Calculated properties

Within DFT (r2SCAN), Al₂BaGe₂ (space group I4/mmm, #139) is found to have a R(450 nm) of 51 %, a R(550 nm) of 47 %, a R(633 nm) of 42 % and a R(650 nm) of 41 %.
Ni₃Te₄Ti (space group P4̄3m, #215) was studied in DFT (r2SCAN), where its R(450 nm) equals 44 %, its R(550 nm) equals 31 %, its R(633 nm) equals 35 % and its R(650 nm) equals 36 %.
Within DFT (r2SCAN), Mn (space group I4/mmm) is found to have a R(450 nm) of 30 %, a R(550 nm) of 36 %, a R(633 nm) of 33 % and a R(650 nm) of 32 %.
BiSeTe₂Y₄ (space group P2/m, #10) was studied in r2SCAN+rVV10, where its R(450 nm) equals 26 %, its R(550 nm) equals 26 %, its R(633 nm) equals 27 % and its R(650 nm) equals 28 %.
Within DFT (r2SCAN), Hf₂IrZn (space group P2₁/m, #11) is found to have a R(450 nm) of 42 %, a R(550 nm) of 52 %, a R(633 nm) of 52 % and a R(650 nm) of 52 %.
Y3Cu2Al9 (space group Immm) was studied in DFT (r2SCAN), where its R(450 nm) equals 58 %, its R(550 nm) equals 60 %, its R(633 nm) equals 59 % and its R(650 nm) equals 59 %.
Within DFT (r2SCAN), Mg₃Rh₄Sb (space group R3̄m, #166) is found to have a R(450 nm) of 51 %, a R(550 nm) of 53 %, a R(633 nm) of 54 % and a R(650 nm) of 55 %.
Within r2SCAN+rVV10, Bi₂In₆Pd (space group P6̄2m, #189) is found to have a R(450 nm) of 76 %, a R(550 nm) of 78 %, a R(633 nm) of 75 % and a R(650 nm) of 75 %.